Calculated properties

[DFT (r2SCAN)] tetragonal Mg₄CdIn₃ in P4/mmm, no. 123: 4d-projected electron count per Cd site in the occupied bands = 10, mean energy of the filled cadmium 4d states measured from the Fermi level = -9.26 eV, 5s-projected electron count per In site in the occupied bands = 1.4, mean energy of the filled indium 5s states measured from the Fermi level = -5.43 eV, 5p-projected electron count per In site in the occupied bands = 2.8, mean energy of the filled indium 5p states measured from the Fermi level = -3.01 eV
[DFT (r2SCAN)] Ag3AuS2 in I4132: 4d-projected electron count per Ag site in the occupied bands = 9.9, occupied Ag 4d band center relative to the valence band maximum = -3.75 eV, 5d-projected electron count per Au site in the occupied bands = 9.5, occupied Au 5d band center relative to the valence band maximum = -4.00 eV, 3p-projected electron count per S site in the occupied bands = 4.9, occupied S 3p band center relative to the valence band maximum = -3.43 eV
[DFT (r2SCAN)] monoclinic Ba₃In₃Ga in C2/m, no. 12: 5p-projected electron count per Ba site in the occupied bands = 6.0, mean energy of the filled barium 5p states measured from the Fermi level = -14.12 eV, 5s-projected electron count per In site in the occupied bands = 1.4, mean energy of the filled indium 5s states measured from the Fermi level = -5.03 eV, 5p-projected electron count per In site in the occupied bands = 2.6, mean energy of the filled indium 5p states measured from the Fermi level = -1.49 eV
[r2SCAN+U] Rb2U3NbO12 in C2/m: 4d-projected electron count per Nb site in the occupied bands = 2.4, occupied Nb 4d band center relative to the valence band maximum = -4.50 eV, 2p-projected electron count per O site in the occupied bands = 4.6, occupied O 2p band center relative to the valence band maximum = -2.97 eV
[r2SCAN+U] triclinic MgMnF₅ in P-1, no. 2: 3d-projected electron count per Mn site in the occupied bands = 4.7, occupied Mn 3d band center relative to the valence band maximum = -3.43 eV, 2p-projected electron count per F site in the occupied bands = 5.7, occupied F 2p band center relative to the valence band maximum = -3.52 eV
[DFT (r2SCAN)] orthorhombic Y₂RhIrIn₄ in Amm2, no. 38: 5s-projected electron count per In site in the occupied bands = 1.1, mean energy of the filled indium 5s states measured from the Fermi level = -6.15 eV, 5p-projected electron count per In site in the occupied bands = 2.2, mean energy of the filled indium 5p states measured from the Fermi level = -3.02 eV
[r2SCAN+U] trigonal PaNbVO₆ in P-31c, no. 163: 6d-projected electron count per Pa site in the occupied bands = 1.6, occupied Pa 6d band center relative to the valence band maximum = -5.37 eV, 5f-projected electron count per Pa site in the occupied bands = 1.5, occupied Pa 5f band center relative to the valence band maximum = -3.63 eV, 4d-projected electron count per Nb site in the occupied bands = 2.5, occupied Nb 4d band center relative to the valence band maximum = -5.64 eV
[DFT (r2SCAN)] monoclinic MgSi in P2₁/m, no. 11: 3p-projected electron count per Si site in the occupied bands = 3.7, mean energy of the filled silicon 3p states measured from the Fermi level = -3.60 eV
[DFT (r2SCAN)] trigonal Ti₂Ru₄Ga₃ in P-3m1, no. 164: 3d-projected electron count per Ti site in the occupied bands = 2.7, mean energy of the filled titanium 3d states measured from the Fermi level = -2.41 eV, 4d-projected electron count per Ru site in the occupied bands = 7.4, mean energy of the filled ruthenium 4d states measured from the Fermi level = -2.53 eV, 4s-projected electron count per Ga site in the occupied bands = 1.0, mean energy of the filled gallium 4s states measured from the Fermi level = -7.58 eV
[DFT (r2SCAN)] MgRuZn6 in C2/m: 4d-projected electron count per Ru site in the occupied bands = 8.1, mean energy of the filled ruthenium 4d states measured from the Fermi level = -1.90 eV, 3d-projected electron count per Zn site in the occupied bands = 10, mean energy of the filled zinc 3d states measured from the Fermi level = -7.74 eV
[DFT (r2SCAN)] Ca2Pd3 in Immm: 4d-projected electron count per Pd site in the occupied bands = 9.6, mean energy of the filled palladium 4d states measured from the Fermi level = -2.73 eV
[DFT (r2SCAN)] Zr3Pd4Bi4 in I-42m: 4d-projected electron count per Zr site in the occupied bands = 2.9, occupied Zr 4d band center relative to the valence band maximum = -2.26 eV, 4d-projected electron count per Pd site in the occupied bands = 9.2, occupied Pd 4d band center relative to the valence band maximum = -3.70 eV, 6s-projected electron count per Bi site in the occupied bands = 1.7, occupied Bi 6s band center relative to the valence band maximum = -11.23 eV
[DFT (r2SCAN)] tetragonal Sr₂Cu₃GaGe₄ in P-4m2, no. 115: 4s-projected electron count per Ge site in the occupied bands = 1.5, mean energy of the filled germanium 4s states measured from the Fermi level = -8.50 eV, 4p-projected electron count per Ge site in the occupied bands = 3.3, mean energy of the filled germanium 4p states measured from the Fermi level = -2.94 eV
[DFT (r2SCAN)] cubic MgCoRuGe in F-43m, no. 216: 3d-projected electron count per Co site in the occupied bands = 8.0, mean energy of the filled cobalt 3d states measured from the Fermi level = -1.60 eV, 4d-projected electron count per Ru site in the occupied bands = 7.8, mean energy of the filled ruthenium 4d states measured from the Fermi level = -2.21 eV, 4s-projected electron count per Ge site in the occupied bands = 1.4, mean energy of the filled germanium 4s states measured from the Fermi level = -9.74 eV
[DFT (r2SCAN)] Ba8Sn2Sb in C2/m: 5p-projected electron count per Ba site in the occupied bands = 6.0, mean energy of the filled barium 5p states measured from the Fermi level = -14.54 eV, 5s-projected electron count per Sn site in the occupied bands = 1.7, mean energy of the filled tin 5s states measured from the Fermi level = -6.55 eV, 5p-projected electron count per Sn site in the occupied bands = 4.3, mean energy of the filled tin 5p states measured from the Fermi level = -1.19 eV
[DFT (r2SCAN)] monoclinic CoTi₂Te₄ in C2/m, no. 12: 5p-projected electron count per Te site in the occupied bands = 4.5, mean energy of the filled tellurium 5p states measured from the Fermi level = -3.32 eV
[DFT (r2SCAN)] perovskite CaTcO₃: 4d-projected electron count per Tc site in the occupied bands = 4.8, occupied Tc 4d band center relative to the valence band maximum = -3.64 eV, 2p-projected electron count per O site in the occupied bands = 5.1, occupied O 2p band center relative to the valence band maximum = -4.07 eV
[DFT (r2SCAN)] orthorhombic ScNi₅Zn₇ in Imm2, no. 44: 3d-projected electron count per Sc site in the occupied bands = 2.1, mean energy of the filled scandium 3d states measured from the Fermi level = -2.24 eV, 3d-projected electron count per Ni site in the occupied bands = 9.0, mean energy of the filled nickel 3d states measured from the Fermi level = -1.89 eV, 3d-projected electron count per Zn site in the occupied bands = 10, mean energy of the filled zinc 3d states measured from the Fermi level = -7.49 eV
[r2SCAN+rVV10] tetragonal Rb₂Cd₂InCl₇ in I4/mmm, no. 139: 4p-projected electron count per Rb site in the occupied bands = 6.0, occupied Rb 4p band center relative to the valence band maximum = -9.06 eV, 4d-projected electron count per Cd site in the occupied bands = 10, occupied Cd 4d band center relative to the valence band maximum = -6.89 eV, 5s-projected electron count per In site in the occupied bands = 2.0, occupied In 5s band center relative to the valence band maximum = -1.44 eV
[DFT (r2SCAN)] Ba3CaPb2O6 in P-3m1: 2p-projected electron count per O site in the occupied bands = 5.2, occupied O 2p band center relative to the valence band maximum = -1.31 eV
[r2SCAN+U] orthorhombic CaMg₁₄CrO₁₆ in Pmmm, no. 47: 3d-projected electron count per Cr site in the occupied bands = 4.5, occupied Cr 3d band center relative to the valence band maximum = -3.03 eV, 2p-projected electron count per O site in the occupied bands = 5.5, occupied O 2p band center relative to the valence band maximum = -5.98 eV
[DFT (r2SCAN)] hexagonal YAgAu₄ in P6/mmm, no. 191: 4d-projected electron count per Y site in the occupied bands = 2.1, mean energy of the filled yttrium 4d states measured from the Fermi level = -3.08 eV, 4d-projected electron count per Ag site in the occupied bands = 9.8, mean energy of the filled silver 4d states measured from the Fermi level = -4.60 eV, 5d-projected electron count per Au site in the occupied bands = 9.7, mean energy of the filled gold 5d states measured from the Fermi level = -4.42 eV
[DFT (r2SCAN)] tetragonal RbLaF₄ in P4/mmm, no. 123: 2p-projected electron count per F site in the occupied bands = 5.6, occupied F 2p band center relative to the valence band maximum = -1.01 eV
[r2SCAN+rVV10] triclinic C₉H₇CrO₃ in P-1, no. 2: 2p-projected electron count per O site in the occupied bands = 4.5, occupied O 2p band center relative to the valence band maximum = -6.01 eV
[DFT (r2SCAN)] tetragonal ThNi₂Ge₂ in I4/mmm, no. 139: 4s-projected electron count per Ge site in the occupied bands = 1.3, mean energy of the filled germanium 4s states measured from the Fermi level = -9.25 eV, 4p-projected electron count per Ge site in the occupied bands = 3.0, mean energy of the filled germanium 4p states measured from the Fermi level = -3.47 eV
[DFT (r2SCAN)] monoclinic KPbB₅O₉ in P2₁/c, no. 14: 2p-projected electron count per B site in the occupied bands = 1.1, occupied B 2p band center relative to the valence band maximum = -5.31 eV, 2p-projected electron count per O site in the occupied bands = 4.9, occupied O 2p band center relative to the valence band maximum = -3.20 eV
[DFT (r2SCAN)] orthorhombic Mg₃Ga₂Al₂ in Immm, no. 71: 4s-projected electron count per Ga site in the occupied bands = 1.4, mean energy of the filled gallium 4s states measured from the Fermi level = -6.17 eV, 4p-projected electron count per Ga site in the occupied bands = 2.8, mean energy of the filled gallium 4p states measured from the Fermi level = -3.20 eV, 3p-projected electron count per Al site in the occupied bands = 2.5, mean energy of the filled aluminum 3p states measured from the Fermi level = -3.68 eV
[r2SCAN+rVV10] monoclinic Y₆AuTe₅ in C2/m, no. 12: 4d-projected electron count per Y site in the occupied bands = 2.2, mean energy of the filled yttrium 4d states measured from the Fermi level = -2.99 eV, 5d-projected electron count per Au site in the occupied bands = 9.4, mean energy of the filled gold 5d states measured from the Fermi level = -5.36 eV, 5s-projected electron count per Te site in the occupied bands = 1.6, mean energy of the filled tellurium 5s states measured from the Fermi level = -12.68 eV
[r2SCAN+rVV10] PdVSe5 in Cmcm: 4d-projected electron count per Pd site in the occupied bands = 8.8, mean energy of the filled palladium 4d states measured from the Fermi level = -3.73 eV, 3d-projected electron count per V site in the occupied bands = 3.8, mean energy of the filled vanadium 3d states measured from the Fermi level = -2.46 eV, 4p-projected electron count per Se site in the occupied bands = 4.2, mean energy of the filled selenium 4p states measured from the Fermi level = -3.39 eV
[DFT (r2SCAN)] tetragonal Sr₂Ir₃PtAs₄ in P-4m2, no. 115: 5d-projected electron count per Ir site in the occupied bands = 8.1, mean energy of the filled iridium 5d states measured from the Fermi level = -3.00 eV, 5d-projected electron count per Pt site in the occupied bands = 8.9, mean energy of the filled platinum 5d states measured from the Fermi level = -3.70 eV, 4s-projected electron count per As site in the occupied bands = 1.7, mean energy of the filled arsenic 4s states measured from the Fermi level = -12.08 eV
[DFT (r2SCAN)] cubic double perovskite Pb₂MgWO₆: 2p-projected electron count per O site in the occupied bands = 5.0, occupied O 2p band center relative to the valence band maximum = -2.37 eV
[DFT (r2SCAN)] rhombohedral AuInS₂ in R-3m, no. 166: 5d-projected electron count per Au site in the occupied bands = 9.6, occupied Au 5d band center relative to the valence band maximum = -2.62 eV, 5s-projected electron count per In site in the occupied bands = 0.9, occupied In 5s band center relative to the valence band maximum = -6.11 eV, 5p-projected electron count per In site in the occupied bands = 1.6, 3p-projected electron count per S site in the occupied bands = 4.7